Calculated properties

Co [Fm-3m], In impurity on the (111) surface, In substituting for a mid-terrace surface Co atom on unreconstructed vicinal (332), close-packed B-type steps (triangular microfacet), terrace width 11.3 Å, one In per 7.3 Å of step
functional: DFT (PBEsol)
remark: converged only to about 0.04 eV
work function change relative to the clean surface: -0.14 eV

Ru [P6<sub>3</sub>/mmc], Mn impurity on the (0001) surface, manganese replacing a surface-layer ruthenium atom in the middle of the terrace, one solute per 8.1 Å of step, for the close-packed B step with a triangular microfacet on unreconstructed vicinal (01-19), terraces of mean width 10.5 Å separated by alternating A and B steps
functional: DFT (PBEsol)
remark: converged only to about 0.04 eV
work function change relative to the clean surface: 0.00 eV

Cu [Fm-3m], Ge impurity on the (111) surface, Ge_ad attached to the A step, unreconstructed (557) vicinal with 12.4 Å wide terraces, step coverage 1 Ge per 7.6 Å
functional: DFT (PBEsol)
remark: converged only to about 0.04 eV
work function change relative to the clean surface: 0.10 eV

Ir [Fm-3m], Ru impurity on the (111) surface, surface: vicinal (332) (unreconstructed), step: B (close-packed, triangular microfacet), terrace width: 12.5 Å, line density: 1 Ru/8.1 Å of step, site: substitutional Ru_Ir (top layer, step foot)
functional: DFT (PBEsol)
remark: converged only to about 0.04 eV
work function change relative to the clean surface: 0.12 eV